Calculated properties

According to PBEsol, the PdNiSi2 (100) surface (Pmn21) (10.2 Å film) has a mean distance to the nearest neighbour of 2.296 Å, a distance between the film's outermost nuclei of 8.385 Å and a shortest distance between two atoms of 2.202 Å.
At the LDA level, the Na2Te (111) surface (Fm-3m) (8.2 Å film) shows a mean distance to the nearest neighbour of 3.046 Å, a distance between the film's outermost nuclei of 5.895 Å and a shortest distance between two atoms of 3.026 Å.
At the PBE level, the ZnGeN2 (11-20) surface (P3m1) (9.6 Å film) shows a mean distance to the nearest neighbour of 1.877 Å, a distance between the film's outermost nuclei of 8.520 Å and a shortest distance between two atoms of 1.769 Å.
At the PBE level, the B2 MgLa (110) surface (Pm-3m) (11.2 Å film) shows a mean distance to the nearest neighbour of 3.380 Å, a distance between the film's outermost nuclei of 8.395 Å and a shortest distance between two atoms of 3.344 Å.
At the PBE level, the SrPb (010) surface (Cmcm) (12.4 Å film) shows a mean distance to the nearest neighbour of 3.345 Å, a distance between the film's outermost nuclei of 9.265 Å and a shortest distance between two atoms of 3.184 Å.
At the PBE level, the (101) surface of C16 Zr2Ni (I4/mcm) (8.2 Å film) shows a mean distance to the nearest neighbour of 2.622 Å, a distance between the film's outermost nuclei of 6.640 Å and a shortest distance between two atoms of 2.548 Å.
At the PBEsol level, the CuAuSn (001) surface (I4/mmm) (12.8 Å film) shows a mean distance to the nearest neighbour of 2.703 Å, a distance between the film's outermost nuclei of 10.47 Å and a shortest distance between two atoms of 2.641 Å.
At the PBEsol level, the In3PAs2 (100) surface (Imm2) (4.3 Å film) shows a mean distance to the nearest neighbour of 2.528 Å, a distance between the film's outermost nuclei of 2.793 Å and a shortest distance between two atoms of 2.484 Å.